Calculated properties

According to r2SCAN+rVV10//rev-vdW-DF2, adsorbed CH₃CH₂I → adsorbed CH₃CHI + adsorbed H on Ru(0001) bearing 1.9 adsorbed chd per nm² (1.59 nm² cell, chd: 1,3-cyclohexadiene) (remark: the same calculation in rev-vdW-DF2 missed its lab check on clean surfaces' barriers; any barrier to entering the layer is left out; only an estimate, as no saddle converged; further bonds break past the saddle; the top lies below the separated reactants or products) has a transition-state level on the energy profile, with the gas-phase reactant as zero of -0.66 eV.